Calculated properties

ZrTi3NbN5 (I4mm), -1.5% biaxial strain in the (001) plane / DFT (LDA) / density of states within about 0.2 eV of the Fermi energy: 0.368 states/eV per atom
AlCu2InO4 (P-3m1), -1.6% biaxial strain parallel to (0001) / RPBE (remark: doubtful) / reciprocal of the direction-averaged inverse hole effective mass: 3.528 mₑ